Simulation summary

According to HSE06, galena (lead(II) sulfide) [#225] has a theoretical band gap of 0.92 eV. As measured, PbS (Fm-3m) has a band gap of 0.4 eV (298 K).

According to GW (G₀W₀@PBE), hexagonal La2O3 [P-3m1] has a theoretical band gap of 5.40 eV. When it is measured, the band gap is 6.0 eV.